Calculated properties

Q: What does scalar-relativistic r2SCAN give for a pair of neutral K and Ga atoms in vacuum (classical trajectories on the repulsive branch of the lowest potential curve found, at the stated c.m. energy) (remark: not checked against measurements)?
A: The momentum-transfer cross section (at 100 eV) is 3.65 Å², the momentum-transfer cross section (at 300 eV) is 2.08 Å², the momentum-transfer cross section (at 1000 eV) is 1.05 Å² and the momentum-transfer cross section (at 3000 eV) is 0.517 Å².

Q: What does r2SCAN ΔSCF give for an O atom (neighbours Zn at 1.88 Å (which has 4 O), In at 2.15 Å (5 O), In at 2.21 Å (6 O), In at 2.49 Å (6 O)) in a-InGaZnO4 cooled at a rate of 270 × 10¹² K/s (quenched structure 4, no defects) (remark: not checked against measurements; a learned potential made the glass)?
A: The core-level O 1s binding-energy shift (relative to its element's mean in the defect-free film) is -0.41 eV.